Y2Pt9Ag in P4/mmm / PBEsol / cell parameter a 4.020 angstrom / lattice constant c 12.10 angstrom
SrCuSi3 in I4mm / r2SCAN / cell parameter a 4.258 angstrom / lattice constant c 9.868 angstrom
ScZr4 in C2/m, Nb substituting for Zr, 1 in 24 / r2SCAN / cell parameter a 10.16 angstrom / lattice parameter b 4.500 angstrom / lattice constant c 7.187 angstrom / avg. dopant–NN distance (12 neighbors) 3.161 angstrom / volume change per atom -0.880 %
Ru3Rh4Co7 in P3m1, point defect Mn_Co (site 1 of 7), 14.3% Mn / PBEsol / cell parameter a 2.612 angstrom / lattice constant c 28.47 angstrom / avg. dopant–NN distance (12 neighbors) 2.495 angstrom / volume change per atom -0.640 %
Zr2TiGeO8 in I-4, point defect Sb_Ge, 1 in 4 / r2SCAN / cell parameter a 4.962 angstrom / lattice constant c 10.54 angstrom / avg. dopant–NN distance (4 neighbors) 1.982 angstrom / volume change per atom 1.880 %
Sr2Pd6BSi in C2/m / r2SCAN / cell parameter a 10.24 angstrom / lattice parameter b 5.915 angstrom / lattice constant c 6.878 angstrom
Cu4Al3 in R-3 / r2SCAN / cell parameter a 10.98 angstrom / lattice constant c 5.080 angstrom
La3TiSb5 in P63/mcm, point defect As_Sb (8-fold site), 1 in 20 / r2SCAN / cell parameter a 9.574 angstrom / lattice constant c 6.315 angstrom / avg. dopant–NN distance (8 neighbors) 3.255 angstrom / volume change per atom -0.907 %